DFT results

OH-terminated amorphous SiO2 (4.1 OH nm⁻²), reaction O-H* + HfCl4 → O-HfCl3* + HCl at a full inhibitor layer of pivalic acid (bound by tBuCOOH + OH* → C5H9O2* + H2O; 2.8 per nm²), less one molecule per cell,, surface cell area 1.45 nm²
functional: rev-vdW-DF2//r2SCAN+rVV10
remark: not checked against measurements; one patch of a glass that a learned potential made; the slab has a lower form
TS energy relative to separated reactants: -0.40 eV
E_a from the adsorbed state: 0.56 eV
E_TS(inhibited) − E_TS(uninhibited), each at its best site: 0.06 eV
ΔE_rxn (separated reactants → adsorbed products): -0.75 eV
ΔE_rxn (separated reactants → separated products): -0.35 eV

gas-phase dissociation Mo(NtBu)H⁻ → Mo(NtBu)⁻ + H
functional: ωB97M-V//ωB97X-D3(BJ)
remark: not checked against measurements; a ground state's spin is unsure
fragmentation energy at 0 K: 3.12 eV

CoAl (space group No. 221), randomly distributed Co_Al substitutional defects, 12% Al-site defects, equivalent to 6.1 in every 100 lattice sites, spins initialized ferromagnetically, lattice vibrations neglected, direction-averaged
functional: r2SCAN + Kubo-Greenwood on PBEsol geometries
remark: not checked against measurements; this functional tends to overestimate metals' moments
residual resistivity ρ_↑ of the spin channel parallel to the initial magnetic moments: 100 μΩ-cm
residual electrical resistivity of the down-spin subband alone (initial moments taken as spin up): 920 μΩ-cm

one manganese atom on an unsupported, defect-free hexagonal bilayer of SiO2
functional: rev-vdW-DF2 on r2SCAN+rVV10 geometries
remark: not checked against measurements
through-sheet diffusion barrier from where the atom lands: 1.00 eV